Computed values

r²SCAN predicts that the (110) surface of tetragonal Sc3Si (P4_2/n, No. 86) (terminated by Sc over Sc and Si) has a surface energy per unit area of 1.34 J/m^2.
r²SCAN predicts that the (001) surface of orthorhombic SrSnS3 (Pnma, No. 62) (terminated by S over Sn) has a surface energy per unit area of 0.38 J/m^2.
r²SCAN predicts that the (001) surface of monoclinic Ba3RuO6 (C2/m, No. 12) (terminated by a half-occupied layer of O over Ba) has a workfunction of 3.44 eV.
r²SCAN predicts that a random solid solution of AlxRu1−xAs (x = 0.733) (F-43m, No. 216) has a heat of mixing of 134.1 meV/atom, an alloy interaction parameter of 1.371 eV per shared site, a net spin moment ms of 0.01 μB/atom, a D_calc of 4.53 g cm⁻³ and a volume in excess of the Vegard's law prediction of 1.0 %.
r²SCAN with HSE06 band edges gives the point defect Si_Sb in trigonal AlSnSbO6 (P-31c, No. 163) (remark: further charges may be stable) a N_unpaired (q = 0) of 1 and a N_unpaired (q = -1) of 0.00.
HSE06 predicts that C_N–Ca_Ga in hexagonal GaN has a transition level ε(+2/-1) measured from the VBM of 0.82 eV, a transition level ε(+2/-1) measured down from the CBM of 2.38 eV, a transition level ε(-1/-2) measured from the VBM of 2.72 eV and a transition level ε(-1/-2) measured down from the CBM of 0.48 eV.
r²SCAN predicts that the (100) surface of phase III TlNO3 (terminated by 2 O over N) has a surface energy per unit area of 0.19 J/m^2.
r²SCAN+rVV10 with HSE06 band edges gives S on O's site in Sn2O3 (R-3) a N_unpaired (q = +1) of 1, a N_unpaired (q = 0) of 0.00 and a N_unpaired (q = -2) of 0.00.
r²SCAN gives the (001) surface of tetragonal FePd2 (I4/mmm, No. 139) (terminated by Pd over Fe) a Pd surface-atom displacement along the outward normal, referenced to the slab center of -0.04 angstrom.
r²SCAN with HSE06 band edges gives the point defect V_Mg in monoclinic MgTa2Ir3Sb3 (Cc, No. 9) (under the most favorable growth conditions for the defect) a defect formation energy with EF halfway between the VBM and CBM of 0.65 eV.
r²SCAN gives the (01-12) surface of NiRhF6 (R-3) (ending in half a plane of F over 2 F and NiRh, from the bulk band edges) a conduction band minimum below the vacuum level of 8.07 eV.
r²SCAN+rVV10 predicts that orthorhombic ScTe3 (Cmcm, No. 63) has an E_exfol of 24.3 meV/Å^2, an exfoliation energy per atom of 55 meV/atom, a density of states D(EF) of the free-standing layer of 0.23 per eV per atom, a monolayer WF of 4.78 eV and a layer thickness d (between outermost atomic centres) of 8.67 angstrom.
HSE06 gives the (112) surface of Sr3Cu2O5 (Immm) (ending in O over Cu, from the bulk band edges) an ionization potential (IP) of 5.89 eV.
r²SCAN gives the (100) surface of rock-salt ScAs (Fm-3m) (ending in ScAs over ScAs) a tensile surface stress τ averaged over in-plane directions of 1.7 N/m.
HSE06 gives Ge vacancy in cubic antiperovskite Ca3GeO (Pm-3m) (remark: further charges may be stable) a transition level ε(+2/+1) measured from the VBM of 0.49 eV, a transition level ε(+2/+1) measured down from the CBM of 0.00 eV, a transition level ε(+1/0) measured from the VBM of 0.49 eV and a transition level ε(+1/0) measured down from the CBM of 0.00 eV.
HSE06 gives Zn_Ga–V_In in monoclinic InGaZnO4 (P2/m, No. 10) (ordered alloy) (remark: Zn_Ga–v_In(0) can rearrange into a lower defect; the host may rearrange around Zn_Ga–v_In(0); Zn_Ga–v_In can rearrange into a lower defect) a magnetic moment (q = 0) of 2 μ_B.
HSE06 predicts that V_Si–F_i in 4H-SiC (P6_3mc, No. 186) (remark: v_Si–F_i can rearrange into a lower defect) has a transition level ε(0/-1) measured from the VBM of 1.88 eV, a transition level ε(0/-1) measured down from the CBM of 1.26 eV, a transition level ε(-1/-2) measured from the VBM of 2.46 eV, a transition level ε(-1/-2) measured down from the CBM of 0.68 eV, a transition level ε(-2/-3) measured from the VBM of 2.91 eV and a transition level ε(-2/-3) measured down from the CBM of 0.23 eV.
HSE06 gives a random solid solution of BixEu1−xVO4 (x = 0.75) (I4_1/amd, No. 141) a theoretical band gap Eg of 2.75 eV.
HSE06 predicts that a random solid solution of GdxY1−xVO3 (x = 0.5) (Pnma, No. 62) has a theoretical band gap Eg of 2.38 eV.
r²SCAN+rVV10 predicts that the (112) surface of tetragonal Ag2CdGeTe4 (I-4, No. 82) (terminated by 3 Te over Ag2CdGe, from the bulk band edges) has a conduction band minimum below the vacuum level of 4.99 eV.
r²SCAN predicts that the (111) surface of MgCu2-type HfMo2 (terminated by a half-occupied layer of Hf over Mo and, on the other side, terminated by a half-occupied layer of Hf over 3 Mo) has an average surface energy of 3.04 J/m^2 and an average of the principal surface stresses (mean of both faces, tension positive) of 2.0 N/m.
r²SCAN with HSE06 band edges predicts that the point defect V_Ag in trigonal Ag2GaAlO4 (P-3m1, No. 164) has a transition level ε(0/-1) measured from the VBM of 0.12 eV and a transition level ε(0/-1) measured down from the CBM of 2.30 eV.
r²SCAN gives the (001) surface of orthorhombic LaIr2Si (Cmcm, No. 63) (terminated by LaIr2Si over LaIr2Si) a surface energy per unit area of 1.81 J/m^2.
r²SCAN gives the (111) surface of orthorhombic LaYCuSi3 (Fmmm, No. 69) (terminated by CuSi over LaY) a Cu surface-atom displacement along the outward normal, referenced to the slab center of -0.31 angstrom and a Si surface-atom displacement along the outward normal, referenced to the slab center of -0.02 angstrom.
r²SCAN with HSE06 band edges predicts that Mo on As's site in Ba3(AsO4)2 (R-3m) has an emission bandwidth at room temperature for hole capture by a center of charge 0 of 0.82 eV.
r²SCAN gives the dilute point defect B_N in monoclinic MgZr5N6 (C2/m, No. 12) an E_sol at the solubility limit of 1.28 eV and a relaxation volume ΔV_rel of 5.6 Å³ per solute atom.
HSE06 gives the (210) surface of monoclinic KCrV2O7 (P2/c, No. 13) (terminated by O over O and O, from the bulk band edges) an ionization potential (IP) of 7.86 eV.
r²SCAN predicts that the dilute point defect B_Si in orthorhombic Ti2Ge3Si (Pmma, No. 51) has an E_sol at the solubility limit of 2.07 eV and a relaxation volume ΔV_rel of -8.4 Å³ per solute atom.
HSE06 predicts that the (001) surface of tetragonal YZnAsO (P4/nmm, No. 129) (terminated by a half-occupied layer of Zn over As, from the bulk band edges) has an ionization potential (IP) of 4.89 eV.
r²SCAN with HSE06 band edges predicts that the point defect Si_Sb in monoclinic Li3Zn2SbO6 (C2/m, No. 12) (remark: further charges may be stable) has a transition level ε(0/-1) measured from the VBM of 1.44 eV and a transition level ε(0/-1) measured down from the CBM of 3.10 eV.
r²SCAN+rVV10 predicts that the (001) surface of orthorhombic CeTeCl (Pnma, No. 62) (terminated by Cl over Ce) has a tensile surface stress τ averaged over in-plane directions of 1.6 N/m.
r²SCAN predicts that the (100) surface of triclinic Bi4O7 (P-1, No. 2) (terminated by a half-occupied layer of Bi2O2 over 3 O and, on the other side, terminated by a half-occupied layer of Bi2O2 over BiO2) has an average surface energy of 0.64 J/m^2, a bulk CBM minus lowest unoccupied surface-state energy of 0.44 eV and an average of the principal surface stresses (mean of both faces, tension positive) of 0.9 N/m.